Calculations on CdSnAsP (Cc) with r2SCAN+rVV10 yield an averaged Cd self-IFC of 92 N/m, an averaged Sn self-IFC of 174 N/m, an averaged As self-IFC of 149 N/m and an averaged P self-IFC of 157 N/m. Calculations on Mg₃ZnV₈O₁₆ (#5) with r2SCAN+U yield an averaged Mg self-IFC of 196 N/m, an averaged Zn self-IFC of 168 N/m, an averaged V self-IFC of 309 N/m and an averaged O self-IFC of 220 N/m. With r2SCAN+U, we obtain for Ba₃Co₁₀O₁₇ (#166) an averaged Ba self-IFC of 92 N/m, an averaged Co self-IFC of 355 N/m and an averaged O self-IFC of 192 N/m. With r2SCAN+U, we obtain for Ba2MnO4 (I4/mmm) an averaged Ba self-IFC of 131 N/m, an averaged Mn self-IFC of 298 N/m and an averaged O self-IFC of 132 N/m. With DFT-r2SCAN, we obtain for scheelite-type samarium(III) arsenate an averaged Sm self-IFC of 218 N/m, an averaged As self-IFC of 753 N/m and an averaged O self-IFC of 260 N/m. With DFT-r2SCAN, we obtain for YbAl2S4 (Cccm) an averaged Yb self-IFC of 52 N/m, an averaged Al self-IFC of 210 N/m and an averaged S self-IFC of 149 N/m. With DFT-r2SCAN, we obtain for Zr3GeO (Cmcm) an averaged Zr self-IFC of 181 N/m, an averaged Ge self-IFC of 173 N/m and an averaged O self-IFC of 129 N/m. Calculations on GaAlS₃ (#9) with DFT-r2SCAN yield an averaged Ga self-IFC of 186 N/m, an averaged Al self-IFC of 204 N/m and an averaged S self-IFC of 159 N/m. Calculations on KCuS (#62) with r2SCAN+rVV10 yield an averaged K self-IFC of 33 N/m, an averaged Cu self-IFC of 122 N/m and an averaged S self-IFC of 137 N/m. With DFT-r2SCAN, we obtain for caesium zirconate (#63) an averaged Cs self-IFC of 42 N/m, an averaged Zr self-IFC of 448 N/m and an averaged O self-IFC of 155 N/m. With DFT-r2SCAN, we obtain for C15 HfCo₂ (#227) an averaged Hf self-IFC of 145 N/m and an averaged Co self-IFC of 173 N/m. Calculations on alpha-BaZn₂As₂ with DFT-r2SCAN yield an averaged Ba self-IFC of 62 N/m, an averaged Zn self-IFC of 79 N/m and an averaged As self-IFC of 115 N/m. With r2SCAN+U, we obtain for orthoferrite SmFeO3 (Pnma) an averaged Sm self-IFC of 212 N/m, an averaged Fe self-IFC of 251 N/m and an averaged O self-IFC of 173 N/m. With r2SCAN+U, we obtain for γ-lithium iron(III) oxide an averaged Li self-IFC of 63 N/m, an averaged Fe self-IFC of 242 N/m and an averaged O self-IFC of 178 N/m. Calculations on CoCrWO₆ (#102) with r2SCAN+U yield an averaged Co self-IFC of 416 N/m, an averaged Cr self-IFC of 349 N/m, an averaged W self-IFC of 544 N/m and an averaged O self-IFC of 261 N/m. Calculations on AgAl₃As₂Se₂ (#115) with DFT-r2SCAN yield an averaged Ag self-IFC of 47 N/m, an averaged Al self-IFC of 160 N/m, an averaged As self-IFC of 183 N/m and an averaged Se self-IFC of 126 N/m. Calculations on Lu₂ZrO₅ (#63) with DFT-r2SCAN yield an averaged Lu self-IFC of 283 N/m, an averaged Zr self-IFC of 362 N/m and an averaged O self-IFC of 197 N/m. Calculations on K₆CdF₈ (#225) with DFT-r2SCAN yield an averaged K self-IFC of 50 N/m, an averaged Cd self-IFC of 173 N/m and an averaged F self-IFC of 56 N/m. Calculations on γ0-lithium zinc silicate with DFT-r2SCAN yield an averaged Li self-IFC of 78 N/m, an averaged Zn self-IFC of 196 N/m, an averaged Si self-IFC of 731 N/m and an averaged O self-IFC of 291 N/m. With DFT-r2SCAN, we obtain for CsCa(N₃)₃·H₂O (#2) an averaged Cs self-IFC of 28 N/m, an averaged Ca self-IFC of 115 N/m, an averaged O self-IFC of 564 N/m, an averaged N self-IFC of 700 N/m and an averaged H self-IFC of 267 N/m. Calculations on MnTe (F-43m) with r2SCAN+rVV10 yield an averaged Mn self-IFC of 91 N/m and an averaged Te self-IFC of 104 N/m. Calculations on Sr₄OF₆ (#137) with DFT-r2SCAN yield an averaged Sr self-IFC of 137 N/m, an averaged O self-IFC of 128 N/m and an averaged F self-IFC of 70 N/m. Calculations on tin sesquiselenide (#9) with r2SCAN+rVV10 yield an averaged Sn self-IFC of 130 N/m and an averaged Se self-IFC of 93 N/m. Calculations on CsYZnTe₃ (#63) with r2SCAN+rVV10 yield an averaged Cs self-IFC of 26 N/m, an averaged Y self-IFC of 98 N/m, an averaged Zn self-IFC of 72 N/m and an averaged Te self-IFC of 86 N/m.